Computed values

compound  space group  case  method  remark  result
Cd3SSeTe  Cm  -  SevenNet-l3i5 (machine-learned potential)  -  formation energy per atom -0.57 eV/atom
tetragonal ZrOS  P4/nmm  Se substituting for S, 1 in 8  r2SCAN  -  calculated largest gap near E_F 1.154 eV; calculated gap between the highest occupied and lowest unoccupied levels 1.154 eV
Pt3Se4Te2  P3m1, No. 156  In_{Pt} defect (site 3 of 3), 1 in 12  rev-vdW-DF2  -  DOS within ~0.4 eV of E_F 0.298 states/eV per atom
ordered TaAs0.5P0.5  Imm2, No. 44  -  PBEsol  -  calculated energy gap 0.00 eV
Mo4S3Te2Se3  Pm, No. 6  -  GLLB-SC  -  reciprocal of the direction-averaged inverse hole effective mass 1.216 m₀
Si3H  -  neutral Si vacancy (site 2 of 3) in a sheet, 32-atom cell, H-rich  vdW-DF2  doubtful: it includes the strain energy of another functional's geometry  defect formation enthalpy ΔH_f 3.15 eV
18R-ZnS  -  Cu_{Zn} defect (site 6 of 6), 5.56% Cu  LDA  doubtful  net spin magnetic moment per cell 0.034 μB; largest local spin magnetic moment μ_spin 0.010 μB
ordered Hf0.75Zr0.25  Pmm2, No. 25  Nb_{Zr} defect, 25% Nb  PBEsol  -  DOS within ~0.4 eV of E_F 1.018 states/eV per atom
Ta2O5  Cmmm, No. 65  (010)-oriented surface, 19.5 Å film  vdW-DF  doubtful: it includes the strain energy of another functional's geometry  surface energy σ 0.63 J/m²
CuGaPCl  R3m  -  PBE  -  unit cell dimension a 3.875 Å; c-axis lattice parameter 19.38 Å; density ρ 3.947 g/cm^3; average distance from each atom to its closest neighbor 2.304 Å; minimum interatomic distance 2.201 Å
Hf2CO  R-3m, No. 166  -  MACE-MPA-0 (machine-learned potential)  -  min. optical phonon freq. at Γ (imag. as negative) 95.31 cm^-1
wurtzite GaSb  P6_3mc, No. 186  -  PET-OMat-S+D3(BJ) (machine-learned potential)  -  cell volume per atom 28.8 A^3/atom